## Ga₂O₃ with an amorphous structure, O atom (bonded to 3 Ga; 2.86 Å from the defect) at an O vacancy holding one H (charge +1; as H on metal; the missing O was bonded to 3 Ga; nearest metals Ga at 1.7 Å, Ga at 1.9 Å, Ga at 2.1 Å, Ga at 3.3 Å and Ga at 3.4 Å)
r2SCAN meta-GGA results
remark: such values missed their lab check; a learned potential made the glass
quadrupole coupling C_Q of ¹⁷O: 6.49 MHz
field-gradient asymmetry η: 0.34

## amorphous InGaZnO4 (cooled at 3 K/ps), O atom (bonded to 4 In at 2.21 to 2.28 Å), defect-free, quenched sample 7
LAK on r2SCAN geometries results
remark: such values missed their lab check; a learned potential made the glass
quadrupole coupling C_Q of ¹⁷O: 2.46 MHz

## amorphous 5:1:6 indium-gallium-zinc oxide, O atom (bonded to 2 In and 2 Zn; 2.78 Å from the defect) at interstitial H (charge +1; as a hydroxyl; nearest metals Zn at 2.4 Å, Zn at 2.5 Å, In at 2.5 Å, Zn at 2.5 Å and Ga at 2.6 Å)
r2SCAN meta-GGA results
remark: such values missed their lab check; a learned potential made the glass
quadrupole coupling C_Q of ¹⁷O: 1.15 MHz
field-gradient asymmetry η: 0.88

## amorphous 2:2:1 indium-gallium-zinc oxide, O atom (bonded to 3 In and 1 Ga; 3.96 Å from the defect) at interstitial H (charge +1; as a hydroxyl; nearest metals In at 2.6 Å, In at 2.8 Å, In at 2.9 Å, In at 3.0 Å and Ga at 3.1 Å)
LAK on r2SCAN geometries results
remark: such values missed their lab check; a learned potential made the glass
quadrupole coupling C_Q of ¹⁷O: 3.17 MHz

## amorphous indium zinc oxide with an atomic In:Zn ratio of 1:2, O atom (bonded to 1 In and 3 Zn; 3.68 Å from the defect) at interstitial H (charge +1; as a hydroxyl; nearest metals Zn at 2.4 Å, Zn at 2.6 Å, Zn at 2.6 Å, In at 2.7 Å and Zn at 2.8 Å)
LAK on r2SCAN geometries results
remark: such values missed their lab check; a learned potential made the glass
quadrupole coupling C_Q of ¹⁷O: 2.01 MHz

## amorphous In-Ga-Zn oxide (In:Ga:Zn = 5:1:3), O atom (bonded to 2 In and 2 Zn; 3.70 Å from the defect) at an O vacancy holding one H (charge +1; as H on metal; the missing O was bonded to 2 In, 1 Ga and 1 Zn; nearest metals In at 2.0 Å, In at 2.2 Å, Zn at 2.5 Å, Ga at 2.8 Å and Zn at 3.6 Å)
HSE06 on r2SCAN geometries results
remark: such values missed their lab check; a learned potential made the glass; the structure isn't a minimum in HSE06; the sign means little, as η is near 1
quadrupole coupling C_Q of ¹⁷O: -2.52 MHz

## amorphous 1:2:1 indium-gallium-zinc oxide, O atom (bonded to 1 In, 1 Ga and 2 Zn at 1.88 to 2.35 Å), quenched, defect-free, sample ID 3
HSE06 on r2SCAN geometries results
remark: such values missed their lab check; a learned potential made the glass
quadrupole coupling C_Q of ¹⁷O: 1.61 MHz

## amorphous 4:2:3 indium-gallium-zinc oxide, O atom (bonded to 2 In and 1 Ga; 2.85 Å from the defect) at an O vacancy holding one H (charge +1; as H on metal; the missing O was bonded to 1 In, 1 Ga and 1 Zn; nearest metals Ga at 2.0 Å, Zn at 2.0 Å, In at 2.2 Å, In at 3.2 Å and In at 3.3 Å)
HSE06 on r2SCAN geometries results
remark: such values missed their lab check; a learned potential made the glass; includes a lasting rearrangement of the glass
quadrupole coupling C_Q of ¹⁷O: 5.61 MHz

## amorphous 3:1:1 indium-gallium-zinc oxide, O atom (bonded to 3 In and 1 Ga; 2.66 Å from the defect) at an O vacancy (charge 0; the missing O was bonded to 3 In; nearest metals In at 1.7 Å, In at 1.8 Å, In at 2.2 Å, In at 3.2 Å and Ga at 3.6 Å)
HSE06 on r2SCAN geometries results
remark: such values missed their lab check; a learned potential made the glass
quadrupole coupling C_Q of ¹⁷O: 2.69 MHz

## amorphous In-Ga-Zn oxide (In:Ga:Zn = 1:3:6), O atom (bonded to 3 Zn; 2.99 Å from the defect) at interstitial H (charge +1; as a hydroxyl; nearest metals Zn at 2.2 Å, Zn at 2.4 Å, Zn at 2.4 Å, Ga at 2.6 Å and Zn at 2.8 Å)
LAK on r2SCAN geometries results
remark: such values missed their lab check; a learned potential made the glass; includes a lasting rearrangement of the glass; the sign means little, as η is near 1
quadrupole coupling C_Q of ¹⁷O: -2.71 MHz

## amorphous In-Ga oxide (In:Ga = 1:5), O atom (bonded to 1 In and 2 Ga at 1.81 to 2.32 Å), defect-free, quenched sample 2
LAK on r2SCAN geometries results
remark: such values missed their lab check; a learned potential made the glass; the sign means little, as η is near 1
quadrupole coupling C_Q of ¹⁷O: 4.02 MHz

## amorphous gallium zinc oxide with an atomic Ga:Zn ratio of 1:5, O atom (neighbours Ga at 1.84 Å (which has 4 O), Zn at 1.84 Å (3 O), Zn at 1.90 Å (4 O); 3.41 Å from the defect) at an O vacancy holding one H (charge +1; as H on metal; the missing O was bonded to 4 Zn; nearest metals Zn at 1.7 Å, Zn at 2.1 Å, Zn at 2.8 Å, Zn at 3.2 Å and Zn at 3.6 Å)
LAK on r2SCAN geometries results
remark: such values missed their lab check; a learned potential made the glass; includes a lasting rearrangement of the glass
quadrupole coupling C_Q of ¹⁷O: 5.75 MHz
field-gradient asymmetry η: 0.18

## amorphous In-Ga-Zn oxide (In:Ga:Zn = 1:3:2), O atom (bonded to 1 In, 1 Ga and 2 Zn at 1.91 to 2.20 Å), defect-free, quenched sample 7
HSE06 on r2SCAN geometries results
remark: such values missed their lab check; a learned potential made the glass
quadrupole coupling C_Q of ¹⁷O: -3.14 MHz

## amorphous 2:1:2 indium-gallium-zinc oxide, O atom (bonded to 2 In and 2 Zn; 3.85 Å from the defect) at an O vacancy (charge +2; the missing O was bonded to 2 In, 1 Ga and 1 Zn; nearest metals Zn at 1.9 Å, Ga at 2.0 Å, In at 2.4 Å, In at 2.6 Å and Ga at 3.3 Å)
r2SCAN meta-GGA results
remark: such values missed their lab check; a learned potential made the glass
quadrupole coupling C_Q of ¹⁷O: 2.92 MHz
field-gradient asymmetry η: 0.08

## amorphous 1:1:2 indium-gallium-zinc oxide, O atom (bonded to 3 In and 1 Zn; 2.14 Å from the defect) at an O vacancy (charge +2; the missing O was bonded to 3 In and 1 Zn; nearest metals In at 2.1 Å, In at 2.2 Å, Zn at 2.4 Å, In at 2.8 Å and Zn at 3.5 Å)
LAK on r2SCAN geometries results
remark: such values missed their lab check; a learned potential made the glass; includes a lasting rearrangement of the glass
quadrupole coupling C_Q of ¹⁷O: 1.26 MHz

## amorphous indium zinc oxide with an atomic In:Zn ratio of 1:3, O atom (bonded to 2 In and 2 Zn; 2.70 Å from the defect) (the lower in coupling of 2 such) at interstitial H (charge -1; as a hydroxyl; nearest metals Zn at 2.2 Å, Zn at 2.3 Å, In at 2.5 Å, In at 2.6 Å and In at 2.6 Å)
HSE06 on r2SCAN geometries results
remark: such values missed their lab check; a learned potential made the glass; it may ionize in a larger cell; metals trap two of the electrons, and in HSE06 such forms are almost never as stable as charge +1; includes a lasting rearrangement of the glass
quadrupole coupling C_Q of ¹⁷O: -1.03 MHz